With ωB97M-V//ωB97X-D3(BJ), we obtain for the gas-phase reaction MoOF4 + Si(OCH3)(OSiH3)3 → MoO(OSi(OSiH3)3)F3 + CH3F (second reactant: a molecular model of a methoxy group; surface modeled: silica) a ratio of the Eckart tunneling-corrected to the uncorrected rate constant for the highest TS at 100 °C of 1.3, a ratio of the Eckart tunneling-corrected to the uncorrected rate constant for the highest TS at 200 °C of 1.2, a ratio of the Eckart tunneling-corrected to the uncorrected rate constant for the highest TS at 300 °C of 1.1 and a ratio of the Eckart tunneling-corrected to the uncorrected rate constant for the highest TS at 400 °C of 1.1.